DFT results

Calculations on Nb<sub>2</sub>MoIr<sub>3</sub>Co<sub>6</sub> (Pmmm) (-1.2% isotropic strain within the (001) plane) with DFT-PBEsol yield a mean atomic volume of 12.4 A^3/atom.